Simulation summary

| compound | space group | case | functional | result |
|---|---|---|---|---|
| Mg₂Cd₂Se₃Te | P3m1 | - | PBEsol | elastic constant C13 33.47 GPa; elastic constant C33 73.23 GPa; elastic constant C44 11.85 GPa; Poisson's ratio (Hill average) 0.365; longitudinal speed of sound in a polycrystal 3.752 km/s; transverse speed of sound in a polycrystal 1.730 km/s |
| NASICON-type RbSn₂P₃O₁₂ | - | +1.6% strain applied along the [0001] axis | LAK | computed band gap 4.72 eV |